Calculations on gaseous SF2 (name: sulfur difluoride) with r²SCAN-D4//ωB97X-D3(BJ) (remark: not checked against measurements) yield a vertical ionisation energy (VIE) of 9.97 eV and a vertical electron detachment energy of the anion of 2.93 eV.

With CCSD(T)//ωB97X-D3(BJ), we obtain for gaseous GeClBr3 (name: tribromochlorogermane) a vertical ionisation energy (VIE) of 10.94 eV.

With B2GP-PLYP-D3(BJ)//ωB97X-D3(BJ), we obtain for gaseous WHF (name: fluorohydridotungsten) (remark: not checked against measurements) a vertical ionisation energy (VIE) of 8.44 eV and an adiabatic ionization potential of 8.24 eV.

Calculations on gaseous Si(NCO)3 (name: tris(isocyanato)silicon) with r²SCAN-D4//ωB97X-D3(BJ) (remark: not checked against measurements) yield a vertical ionisation energy (VIE) of 8.60 eV, an adiabatic ionization potential of 7.40 eV, a vertical electron affinity EA_v of 1.71 eV, an electron affinity (adiabatic) of 2.59 eV and a vertical electron detachment energy of the anion of 3.47 eV.

With PBE0-D3(BJ)//ωB97X-D3(BJ), we obtain for gaseous HfEt(NMe2) (name: (dimethylamido)(ethyl)hafnium) (remark: not checked against measurements; the spin-orbit correction may lower a closed shell slightly too much) a vertical ionisation energy (VIE) of 6.05 eV and an ionization energy (adiabatic, cation rearranged) of 5.67 eV.

With ωB97M-V//ωB97X-D3(BJ), we obtain for gaseous GeMe3(NHMe) (name: trimethyl(methylamino)germane) (remark: not checked against measurements) a vertical ionisation energy (VIE) of 8.36 eV and an adiabatic ionization potential of 7.69 eV.

With PBE0-D3(BJ)//ωB97X-D3(BJ), we obtain for gaseous HfCl3(OtBu) (name: (tert-butoxo)trichlorohafnium) (remark: not checked against measurements) a vertical ionisation energy (VIE) of 10.41 eV, an adiabatic ionization potential of 9.77 eV, an electron affinity (adiabatic) of 0.57 eV and a vertical electron detachment energy of the anion of 2.00 eV.

Calculations on gaseous Hf(OMe)4(PH3) (name: tetramethoxo(phosphine)hafnium) with r²SCAN-D4//ωB97X-D3(BJ) (remark: not checked against measurements) yield a vertical ionisation energy (VIE) of 8.24 eV and an ionization energy (adiabatic, cation rearranged) of 7.49 eV.

With B2GP-PLYP-D3(BJ)//ωB97X-D3(BJ), we obtain for gaseous InBr3(py) (name: tribromo(pyridine)indium) (remark: not checked against measurements) a vertical ionisation energy (VIE) of 9.82 eV, an adiabatic ionization potential of 8.99 eV, a vertical electron affinity EA_v of 0.69 eV, an electron affinity (adiabatic) of 1.23 eV and a vertical electron detachment energy of the anion of 1.54 eV.

With ωB97M-V//ωB97X-D3(BJ), we obtain for gaseous HfOCl (name: chlorooxohafnium) (remark: not checked against measurements) a vertical ionisation energy (VIE) of 7.77 eV, an adiabatic ionization potential of 7.64 eV, a vertical electron affinity EA_v of 1.93 eV, an electron affinity (adiabatic) of 2.00 eV and a vertical electron detachment energy of the anion of 2.10 eV.

With r²SCAN-D4//ωB97X-D3(BJ), we obtain for gaseous CrCl (name: chromium monochloride) (remark: not checked against measurements) a vertical ionisation energy (VIE) of 8.55 eV, an adiabatic ionization potential of 8.47 eV and a vertical electron affinity EA_v of 1.10 eV.

Calculations on gaseous InMe2(OH2) (name: aquadimethylindium) with B2GP-PLYP-D3(BJ)//ωB97X-D3(BJ) (remark: not checked against measurements) yield a vertical ionisation energy (VIE) of 6.38 eV, an adiabatic ionization potential of 5.10 eV, a vertical electron affinity EA_v of 0.54 eV, an EA_ad (anion is a loosely bound fragment complex) of 1.36 eV and a VDE of the anionic complex of weakly interacting fragments of 1.87 eV.

With ωB97M-V//ωB97X-D3(BJ), we obtain for gaseous Ti(NH2)2(NMe2) (name: diamido(dimethylamido)titanium) (remark: not checked against measurements) a vertical ionisation energy (VIE) of 6.34 eV and an adiabatic ionization potential of 6.17 eV.

With PBE0-D3(BJ)//ωB97X-D3(BJ), we obtain for gaseous CF3CF2CH3 (name: 1,1,1,2,2-pentafluoropropane) a vertical ionisation energy (VIE) of 12.55 eV and an adiabatic ionization potential of 11.18 eV.

With B2GP-PLYP-D3(BJ)//ωB97X-D3(BJ), we obtain for gaseous BCl(NH3) (name: amminechloroboron) (remark: not checked against measurements) a vertical ionisation energy (VIE) of 7.10 eV and an adiabatic ionization potential of 6.43 eV.

With r²SCAN-D4//ωB97X-D3(BJ), we obtain for gaseous MoSF2 (name: difluorosulfidomolybdenum) (remark: not checked against measurements) a vertical ionisation energy (VIE) of 9.20 eV, an adiabatic ionization potential of 8.82 eV, a vertical electron affinity EA_v of 1.66 eV, an electron affinity (adiabatic) of 2.04 eV and a vertical electron detachment energy of the anion of 2.22 eV.

With CCSD(T)//ωB97X-D3(BJ), we obtain for gaseous Ir(CO)(PF3) (name: carbonyl(trifluorophosphine)iridium) (remark: not checked against measurements) a vertical ionisation energy (VIE) of 8.57 eV, an electron affinity (adiabatic) of 2.33 eV and a vertical electron detachment energy of the anion of 3.20 eV.

With PBE0-D3(BJ)//ωB97X-D3(BJ), we obtain for gaseous In(O2CH) (name: (formato)indium) (remark: not checked against measurements) a vertical ionisation energy (VIE) of 9.11 eV, an adiabatic ionization potential of 9.00 eV, a vertical electron affinity EA_v of 0.30 eV, an electron affinity (adiabatic) of 0.38 eV and a vertical electron detachment energy of the anion of 0.52 eV.

With r²SCAN-D4//ωB97X-D3(BJ), we obtain for gaseous RhCp(CO)(PH3) (name: carbonyl(cyclopentadienyl)(phosphine)rhodium) (remark: not checked against measurements) a vertical ionisation energy (VIE) of 6.93 eV, an adiabatic ionization potential of 6.74 eV, an electron affinity (adiabatic) of 0.42 eV and a vertical electron detachment energy of the anion of 1.06 eV.

Calculations on gaseous ClCN (name: cyanogen chloride) with B2GP-PLYP-D3(BJ)//ωB97X-D3(BJ) yield a vertical ionisation energy (VIE) of 12.50 eV, an adiabatic ionization potential of 12.26 eV and an electron affinity (adiabatic) of 0.92 eV.

Calculations on gaseous Ru(dmpd) (name: (2,4-dimethylpentadienyl)ruthenium) with B2GP-PLYP-D3(BJ)//ωB97X-D3(BJ) (remark: not checked against measurements) yield a vertical ionisation energy (VIE) of 5.64 eV, an adiabatic ionization potential of 5.45 eV, a vertical electron affinity EA_v of 0.38 eV, an electron affinity (adiabatic) of 0.62 eV and a vertical electron detachment energy of the anion of 0.70 eV.

With r²SCAN-D4//ωB97X-D3(BJ), we obtain for gaseous GeH2Cl2 (name: dichlorogermane) (remark: this method's mean absolute error is over its lab check's limit) a vertical ionisation energy (VIE) of 10.88 eV.

Calculations on gaseous SiH(NEt2)2 (name: bis(diethylamido)hydridosilicon) with r²SCAN-D4//ωB97X-D3(BJ) (remark: not checked against measurements) yield a vertical ionisation energy (VIE) of 6.44 eV, an adiabatic ionization potential of 5.30 eV, a vertical electron affinity EA_v of 0.15 eV, an electron affinity (adiabatic) of 0.93 eV and a vertical electron detachment energy of the anion of 1.73 eV.

Calculations on gaseous CH2Br (name: bromomethyl radical) with ωB97M-V//ωB97X-D3(BJ) (remark: not checked against measurements) yield a vertical ionisation energy (VIE) of 8.66 eV, a vertical electron affinity EA_v of 0.21 eV, an electron affinity (adiabatic) of 0.90 eV and a vertical electron detachment energy of the anion of 1.85 eV.

Calculations on gaseous GeH3(OMe) (name: methoxygermane) with B2GP-PLYP-D3(BJ)//ωB97X-D3(BJ) (remark: not checked against measurements) yield a vertical ionisation energy (VIE) of 10.25 eV and an adiabatic ionization potential of 9.64 eV.

With CCSD(T)//ωB97X-D3(BJ), we obtain for gaseous GaBr3 (name: gallium tribromide) a vertical ionisation energy (VIE) of 10.92 eV.

With r²SCAN-D4//ωB97X-D3(BJ), we obtain for gaseous CrCl4 (name: chromium tetrachloride) (remark: not checked against measurements) a vertical ionisation energy (VIE) of 9.90 eV, an adiabatic ionization potential of 9.86 eV, a vertical electron affinity EA_v of 2.86 eV, an electron affinity (adiabatic) of 3.59 eV and a vertical electron detachment energy of the anion of 4.13 eV.

Calculations on gaseous Ti(C5Me5)(OMe)3 (name: trimethoxo(pentamethylcyclopentadienyl)titanium) with B2GP-PLYP-D3(BJ)//ωB97X-D3(BJ) (remark: not checked against measurements) yield a vertical ionisation energy (VIE) of 7.73 eV, an adiabatic ionization potential of 7.05 eV, an electron affinity (adiabatic) of 0.14 eV and a vertical electron detachment energy of the anion of 0.64 eV.

With r²SCAN-D4//ωB97X-D3(BJ), we obtain for gaseous SnCl2(OMe) (name: dichloro(methoxo)tin) (remark: not checked against measurements) a vertical ionisation energy (VIE) of 9.08 eV, an adiabatic ionization potential of 8.42 eV, a vertical electron affinity EA_v of 2.80 eV, an electron affinity (adiabatic) of 3.65 eV and a vertical electron detachment energy of the anion of 4.14 eV.

Calculations on gaseous GaMe(nBu) (name: butyl(methyl)gallium) with B2GP-PLYP-D3(BJ)//ωB97X-D3(BJ) (remark: not checked against measurements) yield a vertical ionisation energy (VIE) of 6.62 eV, an adiabatic ionization potential of 5.53 eV, a vertical electron affinity EA_v of 0.48 eV, an electron affinity (adiabatic) of 1.00 eV and a vertical electron detachment energy of the anion of 1.29 eV.

Calculations on gaseous LuF (name: lutetium monofluoride) with ωB97M-V//ωB97X-D3(BJ) (remark: not checked against measurements) yield a vertical ionisation energy (VIE) of 7.31 eV and an adiabatic ionization potential of 7.28 eV.

Calculations on gaseous ZnCl2 (name: zinc dichloride) with r²SCAN-D4//ωB97X-D3(BJ) (remark: this method's mean absolute error is over its lab check's limit) yield a vertical ionisation energy (VIE) of 11.08 eV.